We ran r²SCAN+rVV10 on orthorhombic Cs2AgSbTe4 (space group Fddd) and found that its computed VBM–CBM gap is 0.07 eV.
When Ni2Pt5O12 (space group P2/m) is calculated with r²SCAN+U, the volume is 12.2 Å^3/atom.